| compound | system | theory | remark | result |
|---|---|---|---|---|
| amorphous In-Ga-Zn oxide (In:Ga:Zn = 1:2:1) | O atom (bonded to 2 Ga and 1 Zn; 2.71 Å from the defect) at an O vacancy (charge 0; the missing O was bonded to 3 Ga; nearest metals Ga at 1.6 Å, Ga at 1.6 Å, Ga at 2.4 Å, Ga at 3.2 Å and Zn at 3.4 Å) | r²SCAN | not checked against measurements; a learned potential made the glass; with the core hole its sign may differ | initial-state O 1s core-level binding energy shift relative to the O average in the defect-free film -0.16 eV; initial-state O 1s core-level shift (CLS) from the same atom's binding energy in the pristine structure -0.02 eV |
| gas-phase reaction AlMe2(O2CH) → AlMe2 + O2CH | - | a collision-limit estimate on PBE0-D3(BJ) | not checked against measurements | log10 of the upper limit to the high-pressure-limit rate constant (s⁻¹) at 200 °C -41.3; log10 of the upper limit to the high-pressure-limit rate constant (s⁻¹) at 300 °C -30.6; log10 of the upper limit to the high-pressure-limit rate constant (s⁻¹) at 400 °C -23.2 |
| 4H-silicon carbide | interstitial tantalum diffusion, path: the lowest for long-range travel within one plane, charge 0 | r²SCAN | a rival form or path lies close; the supercell may bias an open shell's anisotropy; not checked against measurements | ∂E_m/∂ε_biax in the (001) plane, tensile strain positive -114 meV/%; minimum strain derivative of the migration barrier over orientations, uniaxial stress along [100] (tensile strain positive) -78 meV/%; upper limit over orientations of the slope of hopping barrier versus tensile strain, uniaxial loading along [100] -11 meV/% |
| isolated neutral Ar–Sr atom pair | lowest-lying state found, measured from the free-atom dissociation limit | scalar-relativistic MP2 | not checked against measurements | two-body interaction energy at 2.8 Å separation 0.465 eV; two-body interaction energy at 3 Å separation 0.306 eV; two-body interaction energy at 3.25 Å separation 0.188 eV; two-body interaction energy at 3.5 Å separation 0.111 eV; two-body interaction energy at 3.75 Å separation 0.060 eV; two-body interaction energy at 4 Å separation 0.026 eV |
| gas-phase DEA reaction CH3Cl + e⁻ → CH3⁻ + Cl | - | B2GP-PLYP-D3(BJ)//ωB97X-D3(BJ) | not checked against measurements | 0 K thermochemical threshold energy 3.48 eV |
| decomposition of surface-bound WOCl2 to surface-bound WOCl and chlorine adatom on W(110) | - | harmonic transition-state theory on rev-vdW-DF2 | this method missed its lab check on barriers | log10 of the rate constant of the forward reaction in s⁻¹ at 200 °C 10.2; log10 of the rate constant of the forward reaction in s⁻¹ at 300 °C 10.6; log10 of the rate constant of the forward reaction in s⁻¹ at 400 °C 10.9; log10 k_b (s⁻¹ per site, unit coverages) at 300 °C 3.3 |
| gaseous MoCl(NCMe) | name: (acetonitrile)chloromolybdenum | ωB97M-V without VV10//ωB97X-D3(BJ) | a ground state's spin is unsure | electric dipole moment 10.94 D |
| gas-phase ion-pair dissociation e⁻ + TeO2Cl2 → TeO2Cl⁺ (rearranged) + Cl⁻ + e⁻ | - | PBE0-D3(BJ)//ωB97X-D3(BJ) | not checked against measurements | 0 K thermochemical threshold energy 8.26 eV |